| compound | symmetry | case | method | remark | surface energy σ [J m⁻²] |
|---|---|---|---|---|---|
| Mg<sub>2</sub>SiO<sub>4</sub>(001) slab | #70 | 5.4-Å-thick slab | MACE-MPA-0 (machine-learned potential) | - | 1.1 |
| RbCsHCl(11-20) slab | #160 | 9.1-Å-thick slab | DFT-PBEsol | - | 0.2 |
| Ag<sub>3</sub>TeSe<sub>4</sub>(010) slab | #31 | 14.5-Å-thick slab | MACE-MPA-0 (machine-learned potential) | - | 0.1 |
| SrY2Ni4Ga2 | C2/m | (010) surface, 6.1 Å film | DFT-PBEsol | - | 1.4 |
| ZrF<sub>4</sub>(001) slab | #14 | 7.7-Å-thick slab | DFT (r2SCAN) | - | 0.7 |
| Ni<sub>3</sub>Si(311) slab | #221 | 7.3-Å-thick slab | r2SCAN+rVV10 | - | 2.9 |
| Ga<sub>2</sub>CuAsSe<sub>2</sub>(110) slab | #36 | 11.9-Å-thick slab | PET-OMAD-S (machine-learned potential) | - | 0.4 |
| CdMgTe<sub>2</sub>(11-20) slab | #160 | 9.2-Å-thick slab | PET-OMat-S (machine-learned potential) | - | 0.2 |
| BiSn<sub>2</sub>Zn(11-20) slab | #160 | 8.7-Å-thick slab | hybrid DFT (HSE06) | doubtful: it includes the strain energy of another functional's geometry | 0.3 |
| CaLa2Zn | Immm | (001) surface, 12.3 Å film | HSEsol+SOC | doubtful: it includes the strain energy of another functional's geometry | 1.1 |
| Zn<sub>8</sub>Ta(100) slab | #139 | 4.1-Å-thick slab | PET-OMat-S (machine-learned potential) | - | 1.0 |
| La<sub>2</sub>O<sub>3</sub>(0001) slab | #167 | 10.3-Å-thick slab | DFT (r2SCAN) | - | 1.1 |
| Zn<sub>2</sub>MgN<sub>2</sub>(10-11) slab | #164 | 7.7-Å-thick slab | PET-OMat-S (machine-learned potential) | - | 0.9 |
| CoRuZrSc(110) slab | #99 | 6.7-Å-thick slab | DFT (r2SCAN) | doubtful: it includes the strain energy of another functional's geometry | 2.2 |
| Al<sub>2</sub>Zn<sub>2</sub>Ca(110) slab | #129 | 8.3-Å-thick slab | DFT (r2SCAN) | - | 1.1 |
| AlIr<sub>2</sub>Mg<sub>2</sub>(100) slab | #71 | 7.8-Å-thick slab | SevenNet-0 (machine-learned potential) | - | 1.3 |